Computed values

With r2SCAN+D3(BJ), we obtain for a free-standing 2D crystal of monoclinic Mo4ReS9Te (Cm, #8) (1 layer) a cleavage energy E_cl of 0.42 J m⁻².